First-principles data

1. BaPdSiGe2 [I4mm], (100) face, film thickness 6.8 Å: DFT-PBEsol surface energy 0.89 J/m²